{"compound": "double perovskite Ca2FeOsO6", "space_group": "No. 14", "system": "neutral fluorine interstitial, 40-atom cell", "method": "DFT-r2SCAN", "remark": "doubtful: the moment doesn't fit the electron count, so bands are partly filled on this k-mesh", "net μ_spin per cell [Bohr magnetons]": 20.67, "largest local spin magnetic moment μ_spin [Bohr magnetons]": 3.955}
{"compound": "cubic perovskite BaNbO3", "space_group": "No. 221", "system": "manganese substitutional on niobium, 12.5% Mn", "method": "DFT-PBEsol", "remark": "doubtful", "net μ_spin per cell [Bohr magnetons]": 3}
{"compound": "MgCdZn2O4", "space_group": "Cmmm", "system": "neutral Cd vacancy, 32-atom cell", "method": "r²SCAN+D4", "net μ_spin per cell [Bohr magnetons]": 1.967, "largest local spin magnetic moment μ_spin [Bohr magnetons]": 0.157}
{"compound": "LiAlSe2", "space_group": "I-42d", "system": "neutral Al vacancy, 32-atom cell", "method": "TASK", "net μ_spin per cell [Bohr magnetons]": 1, "largest local spin magnetic moment μ_spin [Bohr magnetons]": 0.345}
{"compound": "K6Fe2O5 (potassium iron oxide)", "space_group": "No. 8", "system": "neutral vacant potassium site (4-fold site), 26-atom cell", "method": "PBEsol+SOC", "net μ_spin per cell [Bohr magnetons]": 0.998, "largest local spin magnetic moment μ_spin [Bohr magnetons]": 3.269, "maximum absolute m_orb over all atomic sites [Bohr magnetons]": 0.075}
{"compound": "UV2O6 (uranium vanadium oxide)", "space_group": "No. 162", "system": "gallium substitutional on vanadium, 1 in 6", "method": "HISS", "net μ_spin per cell [Bohr magnetons]": 10, "largest local spin magnetic moment μ_spin [Bohr magnetons]": 1.444}
{"compound": "stannite Cu2CdSnTe4", "system": "iron substitutional on copper, 12.5% Fe", "method": "DFT-r2SCAN", "net μ_spin per cell [Bohr magnetons]": 3.074, "largest local spin magnetic moment μ_spin [Bohr magnetons]": 3.015}
{"compound": "MgV2P2O10", "space_group": "No. 12", "system": "neutral phosphorus self-interstitial, 30-atom cell", "method": "DFT-PBEsol", "net μ_spin per cell [Bohr magnetons]": 7}
{"compound": "Ba3Ru2O7 (barium ruthenium oxide)", "space_group": "No. 139", "system": "neutral vacant barium site (12-fold site), 24-atom cell", "method": "DFT-PBEsol", "remark": "doubtful", "net μ_spin per cell [Bohr magnetons]": 5.902}
{"compound": "Ag2BiO3 (silver bismuth oxide)", "space_group": "No. 34", "system": "zinc substitutional on silver (3-fold site), 1 in 8", "method": "DFT-PBEsol", "remark": "doubtful: the moment doesn't fit the electron count, so bands are partly filled on this k-mesh", "net μ_spin per cell [Bohr magnetons]": 0.614, "largest local spin magnetic moment μ_spin [Bohr magnetons]": 0.092}
{"compound": "SrTl2SnCl6", "space_group": "R3", "system": "Se substituting for Cl (site 2 of 2), 1 in 18", "method": "SCAN+rVV10", "net μ_spin per cell [Bohr magnetons]": 1, "largest local spin magnetic moment μ_spin [Bohr magnetons]": 0.317}
{"compound": "ordered In0.6Ga0.4P", "space_group": "No. 44", "system": "neutral antisite gallium on the phosphorus sublattice (site 1 of 3), 30-atom cell", "method": "DFT-r2SCAN", "remark": "doubtful", "net μ_spin per cell [Bohr magnetons]": 0.333, "largest local spin magnetic moment μ_spin [Bohr magnetons]": 0.052}
{"compound": "Rb2Ti6O13", "space_group": "C2/m", "system": "neutral O vacancy (site 3 of 7), 42-atom cell", "method": "DFT-r2SCAN", "net μ_spin per cell [Bohr magnetons]": 2, "largest local spin magnetic moment μ_spin [Bohr magnetons]": 0.363}
{"compound": "Ac2MnNiO6 (actinium manganese nickel oxide)", "space_group": "No. 12", "system": "zinc substitutional on manganese, 1 in 4", "method": "DFT-PBEsol", "net μ_spin per cell [Bohr magnetons]": 15, "largest local spin magnetic moment μ_spin [Bohr magnetons]": 2.707}
{"compound": "Mg2AgAlS4 (magnesium silver aluminum sulfide)", "space_group": "No. 121", "system": "iron substitutional on magnesium, 1 in 16", "method": "r²SCAN+rVV10", "net μ_spin per cell [Bohr magnetons]": 4, "largest local spin magnetic moment μ_spin [Bohr magnetons]": 3.415}
{"compound": "Li2O (lithium oxide)", "space_group": "No. 225", "system": "arsenic substitutional on oxygen, 1 in 16", "method": "DFT (LDA)", "net μ_spin per cell [Bohr magnetons]": 1, "largest local spin magnetic moment μ_spin [Bohr magnetons]": 0.412}
{"compound": "ZrGeO4", "space_group": "No. 88", "system": "iron substitutional on germanium, 1 in 8", "method": "DFT-PBEsol", "net μ_spin per cell [Bohr magnetons]": 4, "largest local spin magnetic moment μ_spin [Bohr magnetons]": 2.895}
{"compound": "tetragonal SrTiO3", "space_group": "I4/mcm", "system": "Si substituting for O (4-fold site), 1 in 24", "method": "SOGGA", "net μ_spin per cell [Bohr magnetons]": 1.999, "largest local spin magnetic moment μ_spin [Bohr magnetons]": 0.441}
{"compound": "orthorhombic CaTiO3", "space_group": "Pnma", "system": "Ag substituting for Ti, 1 in 8", "method": "r²SCAN+rVV10", "remark": "doubtful", "net μ_spin per cell [Bohr magnetons]": 0.110, "largest local spin magnetic moment μ_spin [Bohr magnetons]": 0.041}
{"compound": "intermetallic TiCo4Cu", "space_group": "No. 216", "system": "platinum substitutional on copper, 1 in 4", "method": "DFT-PBEsol", "remark": "doubtful", "net μ_spin per cell [Bohr magnetons]": 17.45}
{"compound": "intermetallic Ti3In", "space_group": "No. 225", "system": "neutral antisite indium on the titanium sublattice (next to 4 In and 4 Ti), 32-atom cell", "method": "DFT-PBEsol", "remark": "doubtful", "net μ_spin per cell [Bohr magnetons]": 13.7}
{"compound": "Ba3NiO4 (barium nickel oxide)", "space_group": "No. 167", "system": "boron substitutional on nickel, 1 in 4", "method": "mBEEF", "net μ_spin per cell [Bohr magnetons]": 5, "largest local spin magnetic moment μ_spin [Bohr magnetons]": 1.348}
{"compound": "Sc3Ga3Al2N8 (scandium gallium aluminum nitride)", "space_group": "No. 81", "system": "neutral vacant aluminum site (site 1 of 2), 32-atom cell", "method": "AM05", "net μ_spin per cell [Bohr magnetons]": 0.999, "largest local spin magnetic moment μ_spin [Bohr magnetons]": 0.149}
{"compound": "MnPtSe4 (manganese platinum selenide)", "space_group": "No. 12", "system": "vanadium substitutional on manganese, 1 in 6", "method": "DFT (LDA)", "remark": "not the ground state; doubtful: the moment doesn't fit the electron count, so bands are partly filled on this k-mesh", "net μ_spin per cell [Bohr magnetons]": 15.7, "largest local spin magnetic moment μ_spin [Bohr magnetons]": 2.956}
{"compound": "stishovite (SiO2)", "space_group": "No. 136", "system": "phosphorus substitutional on silicon, 1 in 8", "method": "DFT-r2SCAN", "net μ_spin per cell [Bohr magnetons]": 0.969, "largest local spin magnetic moment μ_spin [Bohr magnetons]": 0.330}
{"compound": "CaLa3Fe4O12 (calcium lanthanum iron oxide)", "space_group": "No. 6", "system": "neutral antisite lanthanum on the iron sublattice (site 2 of 2), 40-atom cell", "method": "HISS", "net μ_spin per cell [Bohr magnetons]": 31, "largest local spin magnetic moment μ_spin [Bohr magnetons]": 4.162}
{"compound": "YScAl2N4 (yttrium scandium aluminum nitride)", "space_group": "No. 10", "system": "neutral vacant yttrium site, 32-atom cell", "method": "DFT-PBEsol", "remark": "doubtful: the moment doesn't fit the electron count, so bands are partly filled on this k-mesh", "net μ_spin per cell [Bohr magnetons]": 2.294, "largest local spin magnetic moment μ_spin [Bohr magnetons]": 0.201}
{"compound": "Na2H2Ni3P2O10", "space_group": "No. 2", "system": "arsenic substitutional on oxygen (site 3 of 4), 1 in 20", "method": "r²SCAN+rVV10", "remark": "doubtful: the run may have ended in a false, metastable or unconverged electronic or spin state", "net μ_spin per cell [Bohr magnetons]": 13, "largest local spin magnetic moment μ_spin [Bohr magnetons]": 1.698}
{"compound": "ZnTeMoO6", "space_group": "No. 18", "system": "tantalum substitutional on molybdenum, 1 in 4", "method": "rVV10", "net μ_spin per cell [Bohr magnetons]": 0.941, "largest local spin magnetic moment μ_spin [Bohr magnetons]": 0.192}
{"compound": "RbBrF2", "space_group": "No. 194", "system": "selenium substitutional on bromine, 1 in 8", "method": "DFT-PBEsol", "net μ_spin per cell [Bohr magnetons]": 1.002, "largest local spin magnetic moment μ_spin [Bohr magnetons]": 0.491}
{"compound": "γ-GaSe", "space_group": "R3m", "system": "Zr substituting for Ga (site 1 of 2), 1 in 14", "method": "DFT (LDA)", "net μ_spin per cell [Bohr magnetons]": 1, "largest local spin magnetic moment μ_spin [Bohr magnetons]": 0.402}
{"compound": "Sc6IrO12 (scandium iridium oxide)", "space_group": "No. 148", "system": "neutral vacant scandium site, 38-atom cell", "method": "DFT-PBEsol", "remark": "doubtful: the cell isn't fully relaxed", "net μ_spin per cell [Bohr magnetons]": 3, "largest local spin magnetic moment μ_spin [Bohr magnetons]": 0.741}